orthorhombic FeCoPtNi in Pmmm
functional: DFT-PBE
DOS within ~0.4 eV of E_F: 0.768 states/eV per atom
spin polarization near E_F: -44.90 %
max. atomic spin moment m_s: 2.933 Bohr magnetons

tetragonal PbHfO3 (lead hafnium oxide) in P4mm
functional: DFT-PBE
hole effective mass m_h* harmonically averaged over directions: 0.537 m_0

InSbSeTe2, nanosheet
functional: HSE06@PBE
calculated lowest direct band-gap energy E_dir: 1.226 eV

TaNbW2Mo2 in Amm2, 1 + 1 superlattice
functional: SevenNet-l3i5 (machine-learned potential)
G_VRH: 57.22 GPa
Hill Young's modulus E_H: 159.7 GPa

TaS2 (tantalum disulphide), nanosheet, bilayer, parallel stacking, S over S
functional: optB88-vdW
calculated VBM–CBM gap: 0.00 eV

Ti2Mo2CN in Imm2
functional: DFT-PBE
heat of formation: -0.63 eV/atom

CdHgSe2 in P3m1, 1 + 1 superlattice
functional: DFT-PBEsol
volume per atom: 28.6 Å3/atom

GdYO3 in P3m1
functional: SevenNet-l3i5 (machine-learned potential)
heat of formation: -3.46 eV/atom

BaAuBi in P63/mmc
functional: DFT-PBE
bulk elastic modulus: 39 GPa

hexagonal TaSnC2 in P63mc
functional: PET-MAD-S 1.6 (machine-learned potential)
G_VRH: 69.16 GPa
Hill Young's modulus E_H: 182.9 GPa
elastic stiffness coefficient c11: 296.5 GPa
elastic stiffness coefficient c12: 118.9 GPa
elastic stiffness coefficient c13: 117.8 GPa
elastic stiffness coefficient c33: 249.6 GPa

ordered InSe0.5S0.5, nanosheet, bilayer, parallel stacking, S above a hollow site
functional: PET-OMAD-S+D3(BJ) (machine-learned potential)
bilayer E_bind per unit area: 0.464 J m⁻²

B2 CuPd, 1/1 superlattice
functional: DFT-PBE
density: 10.30 g cm⁻³
mean nearest-neighbor separation: 2.611 angstrom
a-axis lattice constant: 3.015 angstrom
average nearest-neighbor distance around Pd (CN = 12): 2.746 angstrom
average nearest-neighbor distance around Cu (CN = 12): 2.746 angstrom
experiment: CuPd (CsCl type (B2), Pm-3m): a = 2.995 Å

hexagonal TiMoGe2 in P-6m2
functional: WC
calculated VBM–CBM gap: 0.00 eV

monoclinic ordered Cd0.25Mg0.75Se0.5S0.5 in Pm, 2/2 superlattice
functional: TPSS
CBM effective mass: 0.21 m_0

MgCdZn2S4 in P3m1, 1 + 1 superlattice
functional: mBJ
CBM effective mass: 0.29 m_0

Sc2AlGaN4 in Cm, 1 + 1 superlattice
functional: DFT-PBE
CBM effective mass: 0.40 m_0

MoSTe, nanosheet
functional: HSEsol
calculated VBM–CBM gap: 1.67 eV

trigonal ordered Cd0.5Zn0.5Se0.5Te0.25S0.25 in P3m1, 2/2 superlattice
functional: Stillinger-Weber (force field)
volume per atom: 25.8 Å3/atom

MnS2 (manganese disulphide), nanosheet, bilayer, one layer rotated by 180°, S directly above S
functional: PBE+D3(BJ)
a-axis lattice constant: 3.283 angstrom
mean nearest-neighbor separation: 2.320 angstrom
out-of-plane distance between the outermost atoms: 8.834 angstrom
vertical separation of the two layer centers: 6.154 angstrom

SnZnSe2, sheet, two layers, parallel, Se over Zn
functional: PBE+D3(BJ)
bilayer E_bind per unit area: 0.315 J m⁻²

ordered In0.5Ga0.5S0.5Se0.5, nanosheet, bilayer, parallel stacking, Se over S
functional: PBE+D3(BJ)
bilayer E_bind per unit area: 0.188 J m⁻²

trigonal NiCu in P-3m1
functional: DFT (LDA)
remark: doubtful: it includes the strain energy of another functional's geometry
heat of formation: 0.07 eV/atom

orthorhombic MgFeS2O8 in Amm2, 2/2 superlattice
functional: PBEsol+U
CBM effective mass: 7.57 m_0

TaNbCN in P3m1, 2 + 2 superlattice
functional: rSCAN
DOS within ~0.4 eV of E_F: 0.470 states/eV per atom

cubic NaLiZn3Te4 in F-43m, 2/2 superlattice
functional: PET-OMAD-S (machine-learned potential)
bulk elastic modulus: 33 GPa

FePtB2 in Pmc21
functional: PET-OMat-S (machine-learned potential)
G_VRH: 61.16 GPa
Hill Young's modulus E_H: 167.2 GPa
highest phonon frequency at q = 0 for the cell used in the calculation: 653.7 cm-1
isotropic Poisson ratio (VRH): 0.367
v_L (polycrystal): 4.930 km/s
S-wave velocity of the polycrystalline material: 2.260 km/s

orthorhombic MnCoPt2Pd2Ni2 in Pmmm, 2/2 superlattice
functional: DFT-PBEsol
average nearest-neighbor distance around Co (CN = 12): 2.628 angstrom

trigonal ordered TiMo0.5W0.5SeS in P3m1, 1/1 superlattice
functional: DFT-PBE
DOS within ~0.4 eV of E_F: 0.737 states/eV per atom

Cd3STe2 in Imm2
functional: RPBE
hole effective mass m_h* harmonically averaged over directions: 0.215 m_0

Cd2PCl, nanosheet, bilayer, one layer rotated by 180°, Cd directly above Cl
functional: LDA (VWN)
calculated VBM–CBM gap: 0.00 eV

CoCl2 (cobaltous chloride), nanosheet, double layer, interlayer rotation 180°, Cl over a subsurface Cl site
functional: DFT (r2SCAN)
electron affinity χ: 5.28 eV

HfSTe, nanosheet, bilayer, parallel stacking, Te over S
functional: MS2
DOS within ~0.2 eV of E_F: 0.199 states/eV per atom